compound  symmetry  system  theory  remark  result
MoC  P-6m2, no. 187  migration of the Li interstitial  r2SCAN  -  Q_Bader(Li), lowest-energy state 0.75 e; local magnetic moment on Li in the most stable configuration 0 μB; defect relaxation volume in the ground state 6.1 Å3; d_min(Li-C) in the lowest-energy configuration 1.77 Å; d_min(Li-Mo) in the lowest-energy configuration 2.25 Å
2H-AlN  -  Ti–H defect pair (Ti_Al–Hᵢ), charge +1, spin 1/2, about Cs symmetry, nucleus: H with 1 N at 1.03 Å, part of the defect, 3.16 Å from the atom with the most spin  r²SCAN on HSE06 geometries  this charge is never the stable one  isotropic hyperfine constant a of the ¹H nucleus -7.19 MHz; electron–nuclear dipolar coupling A_dip of ¹H (A∥ = A_iso + 2A_dip) 2.41 MHz; Voronoi spin population of the atom 0.008 electrons
alpha-quartz GeO₂  P3₁21, no. 152  Au substitutional on Ge (Au_Ge), growth conditions chosen to minimise the dopant's formation energy, chemical potentials of 0 eV (Au) and -3.08 eV (Ge) referenced to the elements  r²SCAN with HSE06 band edges  an unsure finite-size correction; not checked against measurements  E_f(q = -3, E_F = E_VBM) 17.57 eV
Si(111), with one OH on each top Si atom  -  band of the Si-O stretch of OH bonded to Si (one mode per cell), 1.2 nm² cell  PBEsol  an idealized termination  harmonic normal-mode frequency 837 cm-1
Rh  Fm-3m, no. 225  surface step with line direction [1-12] on the (110) plane, 1 ML high, unreconstructed  LDA on rescaled PBEsol geometries  the same calculation in r2SCAN+rVV10 missed its lab check; not converged with the slab's thickness or the k-mesh  isolated-step energy per unit length (extrapolated from terrace widths of 4.4 to 13.1 Å) 63.7 meV/Å
amorphous In-Zn-O with In:Zn = 1:1  -  O atom (neighbours Zn at 1.94 Å (which has 4 O), Zn at 1.98 Å (5 O), In at 2.11 Å (5 O), In at 2.21 Å (6 O)), undefected host, quenched structure no. 6  r2SCAN  not checked against measurements; a learned potential made the glass  initial-state oxygen 1s core-electron binding energy minus its mean value in the film without defects 0.12 eV
amorphous In-Ga-Zn oxide (In:Ga:Zn = 1:3:6)  -  O atom (bonded to 1 Ga and 2 Zn; 3.67 Å from the defect) at an O vacancy holding one H (charge -1; as H on metal; the missing O was bonded to 2 Ga and 2 Zn; nearest metals Zn at 1.8 Å, Zn at 2.2 Å, Ga at 2.7 Å, Ga at 3.1 Å and Ga at 3.4 Å)  LAK on r²SCAN geometries  such values missed their lab check; a learned potential made the glass; it may ionize in a larger cell; metals trap two of the electrons, and in HSE06 such forms are almost never as stable as charge +1  oxygen-17 quadrupolar coupling C_Q 4.12 MHz
amorphous In-Ga-O with In:Ga = 2:1  -  In atom (bonded to 5 O; to 6 O without the defect; 2.39 Å from the defect) at an O vacancy (charge 0; the missing O was bonded to 2 In and 1 Ga; nearest metals Ga at 1.5 Å, In at 1.9 Å, In at 2.4 Å, In at 3.2 Å and Ga at 3.3 Å)  r2SCAN  such values missed their lab check, which had only other elements; a learned potential made the glass  ¹¹⁵In NQCC (C_Q) 159 MHz; quadrupole asymmetry parameter η 0.53